First-principles data

According to HSE06, the (311) face of Ta-W compound TaW [Fd3̄m] (t_film = 7.7 Å) has an electron work function of 4.04 eV.

At the AM05 level, a film with its surfaces parallel to the (110) planes of La-In compound LaIn (≈14 Å thick, In → Ga substitution at the outermost In sites) shows an electron work function of 2.39 eV.

According to rev-vdW-DF2, a film with its surfaces parallel to the (101̄0) planes of Cu-Zn compound Cu₇Zn₂ (≈12 Å thick, Cu → Ag substitution at the outermost Cu sites) has an electron work function of 4.94 eV.

According to r²SCAN+D3(BJ)-ATM, the (100) face of titanium carbide Ti₂C [Pnma] (t_film = 5.0 Å) has an electron work function of 2.82 eV.

According to vdW-DF3-opt2, the (101̄0) face of Sc-Rh-Cu compound Sc₃RhCu₂ [P3̄m1] (t_film = 11.8 Å) has an electron work function of 3.63 eV.

At the BLYP level, the (110) face of Au-Ag-In compound Au₇Ag₂In₂ [C2/m] (t_film = 12.4 Å) (remark: doubtful: the cells may differ in a second way, such as a distortion that only some of them made, so their differences needn't come from the stated change) shows an electron work function of 4.05 eV.

According to vdW-DF-C09, the (001) face of Sr-Mg-Ag compound SrMg₄Ag₂ [P4₂/mnm] (t_film = 9.1 Å) has an electron work function of 2.87 eV.

According to HSE06, the (100) face of vanadium oxide V₂O₃ [C2/m] (t_film = 9.9 Å) has an electron work function of 5.02 eV. When V2O3 (R-3c) is measured, the work function is 4.9 eV (average for clean surface).

At the HSE06 level, Cl_Se (site 2 of 10) in a sheet of ordered Hf₀.₆Zr₀.₂Ti₀.₂Se₂ (substituted fraction x = 1/20) (remark: doubtful: a missing or small moment may come from starting with too little spin, or none) shows an electron work function of 4.89 eV.

At the r2SCAN level, the (101) face of tantalum manganese silicide Ta₄MnSi [P4/mcc] (t_film = 7.8 Å) shows an electron work function of 4.26 eV.

According to PBEsol, the (100) face of iron aluminum silicide Fe₈Al₂Si [C2/m] (t_film = 15.0 Å) has an electron work function of 4.17 eV.

According to PBEsol, the (110) face of rock-salt PbPo (t_film = 11.6 Å) has an electron work function of 4.44 eV.

According to HSE06, the (010) face of indium aluminum antimonide In₂AlSb₃ [Cmc2₁] (t_film = 9.1 Å) has an electron work function of 4.37 eV.

At the HSE06 level, the (110) face of Ti-Ni-Al compound TiNiAl₂ [P4/mmm] (t_film = 8.0 Å) shows an electron work function of 4.46 eV.

According to r2SCAN, the (112̄0) face of titanium palladium germanide TiPdGe [P6̄m2] (t_film = 4.3 Å) has an electron work function of 4.58 eV.

At the HSE06 level, the (001) face of yttrium gallium nitride Y₄Ga₂N [I4/mmm] (t_film = 22.3 Å) shows an electron work function of 2.79 eV.

At the v2-sregTM level, the (112̄0) face of tantalum tungsten carbide Ta₃WC₃ [R3m] (t_film = 6.1 Å) shows an electron work function of 4.18 eV.

According to PBEsol, the (110) surface of MgZrIrAl [F-43m] (9.0 Å film) has an electron work function of 3.74 eV.

At the r2SCAN level, a film with its surfaces parallel to the (101) planes of Ca-La compound Ca₃La₄ (parent-cubic {771} orientation, with a thickness of about 11 Å) shows an electron work function of 2.85 eV.

At the PBEsol level, the (101̄0) face of Ba-Pt-Ni compound Ba₆PtNi [P3̄1c] (t_film = 13.2 Å) shows an electron work function of 2.39 eV.

According to HSE12s, the (101̄0) face of Au-Al compound Au₅Al [P6̄2m] (t_film = 12.9 Å) (remark: doubtful) has an electron work function of 4.86 eV.

At the r2SCAN level, the (110) face of Zr-Cu-Ga compound ZrCu₂Ga [Fm3̄m] (t_film = 6.5 Å) shows an electron work function of 4.39 eV.

At the PBEsol level, the (110) surface of CaLa3Pt2 [Pmc21] (8.6 Å film) shows an electron work function of 2.63 eV.

At the HSE06 level, the (100) face of Mn-Rh-Co compound Mn₄RhCo₃ [I4/mmm] (t_film = 4.0 Å) shows an electron work function of 3.82 eV.

At the HSE06 level, a (100) film of Hf2Te (about 8 Å thick) shows an electron work function of 3.98 eV.

At the HSE06 level, a neutral Ag vacancy in a sheet of AgBSe2 (32-atom cell) shows an electron work function of 6.08 eV.

At the r²SCAN+D3(BJ) level, a sheet of TaS5 [P21/m] (2 layers) (remark: doubtful) shows an electron work function of 4.91 eV.

According to r2SCAN, the (110) face of ordered Mg₀.₅Zn₀.₅Hf₂ [P4/mmm] (t_film = 8.9 Å) has an electron work function of 3.91 eV.

According to HSE06, a film with its surfaces parallel to the (100) planes of tantalum ruthenium rhodium germanide TaRuRhGe (≈8 Å thick, Rh → Ir substitution at the outermost Rh sites) has an electron work function of 4.79 eV.

According to PBEsol, the (0001) face of Cr-Ir compound CrIr₃ [P6₃/mmc] (t_film = 8.5 Å) has an electron work function of 5.51 eV.

At the HSE06 level, the (110) face of Ti-Nb-Mo compound TiNb₂Mo [Fm3̄m] (t_film = 11.3 Å) shows an electron work function of 4.56 eV.

According to r2SCAN, the (101̄0) face of lanthanum iridium tin germanide La₃IrSn₃Ge₂ [P6̄2m] (t_film = 6.6 Å) has an electron work function of 2.53 eV.